Calculations on an In atom (bonded to 6 O; 3.96 Å from the defect) at interstitial H (charge -1; as H on metal; nearest metals Zn at 1.7 Å, In at 1.9 Å, Zn at 2.9 Å, In at 2.9 Å and In at 3.4 Å) in reduced-density amorphous InGaZnO<sub>4</sub> (ρ = 5.53 g cm⁻³) with HSE06 on r²SCAN geometries (remark: such values missed their lab check, which had only other elements; a learned potential made the glass; usually not the lowest form at this charge; the sign means little, as η is near 1) yield a ¹¹⁵In NMR quadrupolar coupling parameter C_Q of -153 MHz.